barium cobalt germanide (Ba₃Co₄Ge₄) (I4̄3m), neutral Ba-site vacancy, 33-atom supercell, referenced to the pure elements
functional: SOGGA
remark: doubtful: it includes the strain energy of another functional's geometry
formation energy: 2.80 eV

silver technetium iodide (Ag₂TcI₆) (R3̄), neutral Ag-site vacancy, 36-atom supercell, referenced to the pure elements
functional: optB88-vdW
remark: doubtful: it includes the strain energy of another functional's geometry
formation energy: 0.29 eV

intermetallic Ba₆PtAu₂Zn (R3), neutral Au-site vacancy (next to 6 Ba and 1 Pt), 30-atom supercell, referenced to the pure elements
functional: r2SCAN+SOC
remark: doubtful: it includes the strain energy of another functional's geometry
formation energy: 1.37 eV

niobium tungsten molybdenum silicide (NbWMo₂Si₈) (I4/mmm), neutral Si-site vacancy (next to 4 Mo, 5 Si and 1 W), 24-atom supercell, referenced to the pure elements
functional: PBEsol
formation energy: 3.39 eV